DFT results

Formula  Symmetry  System  Functional  Remark  Result
tetragonal Ba1 Cu1 Pd1 Sb2  P4/nmm, tetragonal  -  r2SCAN  -  lattice constant a 4.714 Å; lattice constant c 10.88 Å
cubic Co4 Mn1 Y1  F4̄3m, cubic  -  HSE06  -  density of states within about 0.4 eV of the Fermi level 0.375 states/eV per atom; spin polarisation near the Fermi level -12.94 %; largest spin moment on one atom 4.226 μB
monoclinic S1 Se1 W1  Pm, monoclinic  isolated sheet, 2 layers  HISS  -  mean electron mass 0.34 electron masses
orthorhombic Al1 In4 P3 Sb2  Imm2, orthorhombic  -  r2SCAN  -  hole mass (harmonic mean over directions) 0.132 m_e
orthorhombic As1 Ga1 In1 P1(010) slab  Pmm2, orthorhombic  6.1 Å film  HISS  -  ionization potential 5.51 eV
tetragonal In3 N6 Sc2 Y1  P4/mmm, tetragonal  Zr-for-Y substitution, 1 in 4  HSE06  -  calculated gap between filled and empty levels 0.000 eV
orthorhombic In2 O5 Sn1  Cmcm, orthorhombic  Ge-for-In substitution, 1 in 8  r2SCAN  -  substitution energy 1.55 eV
monoclinic B4 Co3 Ni1  Pm, monoclinic  -  optPBE-vdW  -  energy of formation -0.32 eV per atom
Zr3NbS8  R-3m  sheet, 1 layer  v2-sregTM  -  density of states within about 0.2 eV of the Fermi level 0.440 states/eV per atom
CaMgZn2Al2  P-3m1  neutral Zn vacancy, 36-atom cell  r2SCAN  -  mean outward shift of the defect site's first shell of neighbours -0.225 Å; largest shift of a host atom 0.451 Å
tetragonal Al1 In1 Ti2(110) slab  P4/mmm, tetragonal  8.1 Å film  PBEsol  -  density of states within about 0.2 eV of the Fermi level 1.058 states/eV per atom
S1 Se1 Sn1  -  isolated sheet  MS0  doubtful: the cell isn't fully relaxed  ionization potential 6.58 eV